Calculated properties

a lone Ru adatom on Ru(0001) precovered with 0.25 ML of O was studied in r2SCAN+rVV10 (remark: not checked against measurements; the adatom is metastable, as it's lower once it enters or rearranges the surface; the slab's magnetism may be an artefact; the added element's arrangement is assumed), where its hopping diffusion barrier in the easiest direction equals 0.556 eV. Within RPBE, a single W adatom on Cu(111) under 3% of biaxial tension (remark: not checked against measurements) is found to have a hopping diffusion barrier in the easiest direction of 0.020 eV. Within RPBE, a single Ru adatom on Sb-substituted Co(0001) (Sb in 1/4 of the top layer) (remark: not checked against measurements; the adatom is metastable, as it's lower once it enters or rearranges the surface; the added element's arrangement is assumed) is found to have a hopping diffusion barrier in the easiest direction of 0.378 eV and a barrier for exchange with a surface atom of 0.567 eV. Within RPBE, a single Ru adatom on Mo(110) with Pt in a quarter of its top layer (remark: not checked against measurements; the added element's arrangement is assumed) is found to have a hopping diffusion barrier in the easiest direction of 1.008 eV and a barrier for exchange with a surface atom of 0.818 eV. Within r2SCAN+rVV10, a single Mg atom adsorbed on clean MgO(100) (remark: this method missed its lab check on barriers) is found to have a hopping diffusion barrier in the easiest direction of 0.305 eV. Within DFT (PBEsol), a single Rh adatom on Rh(111) with Ni in a quarter of its top layer (remark: not checked against measurements; functionals disagree on its spin; the added element's arrangement is assumed) is found to have a hopping diffusion barrier in the easiest direction of 0.261 eV. Within DFT (PBEsol), one adsorbed Ni atom on an Ti(0001) substrate (remark: the same calculation in r2SCAN+rVV10 missed its lab check on barriers; the program warned about an electronic state) is found to have a hopping diffusion barrier in the easiest direction of 0.189 eV. a single ruthenium adatom on tantalum (110) subjected to 1.5% in-plane biaxial compression was studied in RPBE (remark: not checked against measurements), where its hopping diffusion barrier in the easiest direction equals 0.625 eV. an isolated F adatom on clean β-Mo2N(001) was studied in rev-vdW-DF2 (remark: the same calculation in r2SCAN+rVV10 missed its lab check on barriers), where its hopping diffusion barrier in the easiest direction equals 0.349 eV. a single Pt atom adsorbed on clean AlN(10-10) was studied in DFT (PBEsol) (remark: the same calculation in r2SCAN+rVV10 missed its lab check on barriers), where its hopping diffusion barrier in the easiest direction equals 0.645 eV and its hopping diffusion barrier in the second easiest direction equals 1.578 eV. Within RPBE, a single Ru adatom on W(110) covered by one pseudomorphic Ta layer (remark: not checked against measurements; the added element's arrangement is assumed) is found to have a hopping diffusion barrier in the easiest direction of 0.697 eV. Within rev-vdW-DF2, a single Mo adatom on bare NiAl(110) (remark: the same calculation in r2SCAN+rVV10 missed its lab check on barriers; functionals disagree on its spin) is found to have a hopping diffusion barrier in the easiest direction of 0.776 eV and a hopping diffusion barrier in the second easiest direction of 0.822 eV. one adsorbed N atom on an Ag(111) substrate was studied in DFT (PBEsol) (remark: the same calculation in r2SCAN+rVV10 missed its lab check on barriers), where its hopping diffusion barrier in the easiest direction equals 0.342 eV. Within r2SCAN+rVV10, one adsorbed Rh atom on an Ni(111) substrate (remark: this method missed its lab check on barriers) is found to have a hopping diffusion barrier in the easiest direction of 0.051 eV. Within r2SCAN+rVV10, one adsorbed Cu atom on an Ir(111) substrate (remark: this method missed its lab check on barriers) is found to have a hopping diffusion barrier in the easiest direction of 0.164 eV. Within rev-vdW-DF2, a single F adatom on bare tetragonal W2N(001), of the β-Mo2N type (remark: the same calculation in r2SCAN+rVV10 missed its lab check on barriers; the surface is metastable, as it has a lower form) is found to have a hopping diffusion barrier in the easiest direction of 0.630 eV. Within rev-vdW-DF2, a single Cl adatom on bare α-Al2O3(0001) (remark: the same calculation in r2SCAN+rVV10 missed its lab check on barriers) is found to have a hopping diffusion barrier in the easiest direction of 1.118 eV.